r²SCAN run on AlBN2 in R3m finished: calculated maximum gap around the Fermi energy = 3.523 eV, calculated energy gap between occupied and unoccupied states = 3.523 eV
PBE run on Mg2Ag5 in C2/m, (001) surface, 13.2 Å film finished: calculated energy band gap = 0.00 eV
PBEsol run on TiSi3O8 in Immm, F(O) (site 2 of 3), substitution level 1/24 finished: net μ_spin per cell = 1 μB, maximum site-projected spin moment = 0.283 μB
r²SCAN run on Ge4STe3 in Pm, neutral Te-on-Ge antisite (site 4 of 4), 32-atom cell (remark: doubtful: the result may have an error that comes from the set-up or the analysis) finished: average outward displacement of the defect's nearest neighbors = 0.588 Å
r²SCAN+rVV10 run on LaYAl2O6 in R32, Pb(Al), substitution level 1/8 finished: energy of substitution = 9.41 eV
PBEsol run on (001) orthorhombic tantalum(V) nitride surface, 10.2 Å thick film finished: average distance from each atom to its closest neighbor = 1.950 Å, z_max − z_min of the slab's atomic positions = 9.025 Å, minimum interatomic distance = 1.843 Å
MACE-MPA-0 (machine-learned potential) run on GaBAsN in Cm finished: incompressibility = 93 GPa
PBEsol run on Hf2VN3 in P-3m1, Zr(Hf) (site 1 of 2), 8.33% Zr substitution finished: average DOS within approximately ±0.4 eV of the Fermi level = 0.481 states/eV per atom
optB88-vdW run on W2SSe3 in P3m1, neutral V(Se) (site 1 of 3), vs. pure elements, 24 atoms/cell (remark: doubtful: it includes the strain energy of another functional's geometry) finished: energy of formation = 2.70 eV
MACE-MPA-0 (machine-learned potential) run on CrFeB8 in P2/m finished: mean atomic volume = 7.3 A^3/atom
PET-OMat-S (machine-learned potential) run on (001) Ni2GeSi surface in P21/m, 11.5 Å thick film finished: surface energy per unit area = 1.25 J/m^2
HSE06 run on (010) Sc3InAlN5 surface in Imm2, 9.0 Å thick film finished: calculated E_g^dir = 2.094 eV